Calculated properties

Q: What does DFT (r2SCAN) give for Pd2I3Br in P21?
A: The net magnetic moment μ is 0.0 μB per atom.

Task: estimate the DFT (r2SCAN) result for KMgAs in P4/nmm.
Answer: net magnetic moment μ 0.0 μB per atom

Task: estimate the DFT (r2SCAN) result for Mo₂N in Cmcm.
Answer: net magnetic moment μ 0.0 μB per atom

Q: What does DFT (r2SCAN) give for Rb₂LiCu₅Se₆ in P4̄m2?
A: The net magnetic moment μ is 0.0 μB per atom.

Task: estimate the r2SCAN+rVV10 result for NaGe₃O in R3̄m.
Answer: net magnetic moment μ 0.0 μB per atom

Task: estimate the r2SCANh result for Cs₃(P₂O₂F₁₀)(PF₆) in P1̄.
Answer: net magnetic moment μ 0.0 μB per atom

Task: estimate the DFT (r2SCAN) result for TaO₂F in P3₁21.
Answer: net magnetic moment μ 0.0 μB per atom

Task: estimate the r2SCAN+D4 result for Co3Te4I2 in P-3m1.
Answer: net magnetic moment μ 0.0 μB per atom

Q: What does r2SCANh give for BaLaGaTiO6 in F-43m?
A: The net magnetic moment μ is 0.0 μB per atom.

Task: estimate the DFT (r2SCAN) result for YNiSi₂ in Cmcm.
Answer: net magnetic moment μ 0.0 μB per atom

Q: What does r2SCAN+D4 give for ullmannite-type IrSbS?
A: The net magnetic moment μ is 0.0 μB per atom.

Task: estimate the DFT (r2SCAN) result for TiMoGeSi3 in P4mm (remark: the magnetic order is undecided).
Answer: net magnetic moment μ 0.0 μB per atom